DFT results

Within r²SCAN+rVV10, Ge_S in free-standing monolayer 2H-WS2 (remark: such values missed their lab check) is found to have a transition level ε(-2/-1) measured from the VBM of 2.17 eV, a transition level ε(-2/-1) measured down from the CBM of -0.20 eV and a (-1/-2) transition level referenced to vacuum of -3.78 eV.